Computed values

crystal	space group	system	theory	remark	result
GaF3(01-12) at its fivefold site	-	ligand transfer F* + TiCl4 → Cl* + TiFCl3, which hands Cl to a top Ga atom (originally bonded to 5 F), 2.01 nm² cell	ωB97M-V//r2SCAN+rVV10	r2SCAN+rVV10 missed its lab check on barriers; a more strongly bound state lies off this path; no saddle was found; the ligand ends on another atom	overall barrier (largest rise from any state to a later one, desorption included) 1.07 eV
gallium zinc oxide (amorphous, 5 Ga per 1 Zn)	-	O atom (bonded to 2 Ga and 1 Zn at 1.82 to 2.03 Å), melt-quench model no. 8, without defects	LAK on r2SCAN geometries	such values missed their lab check; a learned potential made the glass	quadrupole coupling C_Q of ¹⁷O 5.35 MHz
bare Ti(0001) facet	-	reaction NH3 → NH2* + H* (dissociative adsorption), lateral cell area of 1.19 nm²	rev-vdW-DF2//r2SCAN+rVV10	not checked against measurements; its electronic state is in doubt; r2SCAN+rVV10's magnetism here may be an artefact	adsorption energy before reaction (negative if bound) -1.15 eV; reaction energy (from the separated reactants to the product) -2.49 eV; reaction energy (from the separated reactants to the product, at the best site found) -2.85 eV
F-43m ZnSe containing 6.9×10²⁰ cm⁻³ of P_Se defects (3.12% of Se sites)	-	neutral dopants in a periodic supercell, lattice constants fixed at the undoped r2SCAN values, -43m site symmetry	r²SCAN	not checked against measurements	mean nearest-neighbor distance of P 2.305 Å; displacement of P from the lattice site 0.00 Å; mean nearest-neighbor distance of the replaced atom in the undoped host 2.454 Å
tetragonal ordered In0.5Al0.5P	P-4m2	C_i	HSE06	a lower state may be missing; a charge may not be stable; this method missed its lab check	transition level above valence band (+2/+1) 0.12 eV; transition level below conduction band (+2/+1) 2.14 eV
4H-silicon carbide	-	S_C–F_i, 4H, charge state 0, S = 1/2, hexagonal C site, approximately Cs symmetry	r2SCAN on HSE06 geometries	probably depends on the cell's size	net spin on all the C atoms 0.26 electrons; net spin on all the F atoms 0.00 electrons; net spin on all the S atoms 0.02 electrons; net spin on all the Si atoms 0.71 electrons
bare (001) surface of C54-TiSi2	-	Si atom (bonded to 2 H, and to 2 Si and Ti of the surface) of intact adsorbed SiH2, coverage = 0.64/nm2	RPBE ΔSCF on r2SCAN+rVV10 geometries	not checked against measurements; the thin slab distorts; the surface is metastable, as it has a lower form	core-level Si 2p3/2 binding-energy shift (relative to Si bonded to 2 H in gaseous SiH2, after adding the adsorbate-free surface's work function) -4.88 eV
indium gallium oxide (amorphous, 1 In per 2 Ga)	-	O atom (bonded to 2 In and 2 Ga; 3.14 Å from the defect) at an O vacancy (charge +2; the missing O was bonded to 2 In and 2 Ga; nearest metals Ga at 2.3 Å, In at 2.4 Å, Ga at 2.4 Å, In at 2.4 Å and Ga at 3.3 Å)	r²SCAN	not checked against measurements; a learned potential made the glass; without the cell's charged background, about 0.2 eV higher per unit of positive charge; with the core hole its sign may differ	initial-state O 1s binding-energy shift (relative to its element's mean in the defect-free film) 0.64 eV; initial-state O 1s binding-energy shift (relative to the same atom without the defect) 0.00 eV